Computed values

formula  space group  method  volume [Å³/atom]
ordered Cd₀.₅Zn₀.₅O  R3m  GGA-PBE  14.6
ordered HgS₀.₅Se₀.₅  P4̄m2  GGA-PBEsol  27.2